Computed values

Crystal & Symmetry & Method & ρ$_{calc}$ [g/cc] & Energy relative to competing phases [meV/atom] & Cohesive energy (E$_{coh}$) [eV/atom] & N(E$_{F}$) [per eV per atom] \\
\hline
Ti2Nb2Ga & I4/mmm & DFT (r2SCAN) & 6.91 & 35 & 5.27 & 0.96 \\